Computed values

monoclinic Ge4SSe3 in Pm, #6 was studied in rSCAN, where its average electron effective mass equals 0.25 mₑ.